AlCr$_{3}$O$_{6}$ (#164) / HSE / calculated energy band gap: 2.74 eV
ordered BaPt$_{3}$In$_{0.5}$Al$_{0.5}$ (#166) / r²SCAN / imaginary dielectric function ε$_{2}$ (interband only) at 0.5 eV: 49 / imaginary dielectric function ε$_{2}$ (interband only) at 0.75 eV: 32 / imaginary dielectric function ε$_{2}$ (interband only) at 1 eV: 37 / imaginary dielectric function ε$_{2}$ (interband only) at 1.25 eV: 27 / imaginary dielectric function ε$_{2}$ (interband only) at 1.5 eV: 29 / imaginary dielectric function ε$_{2}$ (interband only) at 2 eV: 17
Y$_{4}$PtAsTe$_{2}$ (#10) / r²SCAN+rVV10 / average QTAIM atomic volume of Y: 16.1 Å3 / average QTAIM atomic volume of Pt: 36.0 Å3 / average QTAIM atomic volume of As: 34.0 Å3 / average QTAIM atomic volume of Te: 40.4 Å3
RaSr$_{2}$MgSi$_{2}$O$_{8}$ (#164) / HSE / calculated energy band gap: 6.41 eV